DFT results

We ran r²SCAN molecular dynamics on the recoil ejection of Ge from the surface of bare Ge(111), with adatoms and rest atoms (2×2) (kick along the outward normal to the Ge atom, which has 4 Ge-Ge bonds to the surface and is outermost, 1.66 nm² cell at 0 K, one trajectory after a recoil of 5.939 eV) and found that its mag. moment on the Ge (atomic spheres, 14.58 fs) is 0.00 μ_B, its mag. moment on the Ge (atomic spheres, 27.55 fs) is 0.14 μ_B, its mag. moment on the Ge (atomic spheres, 46.01 fs) is 0.51 μ_B, its mag. moment on the Ge (atomic spheres, 69.19 fs) is 0.66 μ_B, its mag. moment on the Ge (atomic spheres, 93.47 fs) is 0.70 μ_B and its mag. moment on the Ge (atomic spheres, 128.84 fs) is 0.72 μ_B.